DFT results

| compound | case | functional | remark | quadrupole coupling C_Q of ¹⁷O [MHz] |
|---|---|---|---|---|
| amorphous InGaZnO4 with a low mass density of 5.53 g cm⁻³ | O atom (bonded to 2 Ga and 1 Zn at 1.85 to 2.13 Å), quenched sample no. 8, free of defects | r2SCAN with semicore states | such values missed their lab check; a learned potential made the glass | 4.11 |
| amorphous In-Ga-Zn oxide (In:Ga:Zn = 2:1:1) | O atom (bonded to 3 In and 1 Ga; 2.76 Å from the defect) at interstitial H (charge +1; as a hydroxyl; nearest metals Zn at 2.3 Å, In at 2.6 Å, In at 2.7 Å, In at 2.9 Å and In at 2.9 Å) | HSE06 on r2SCAN geometries | such values missed their lab check; a learned potential made the glass | -2.45 |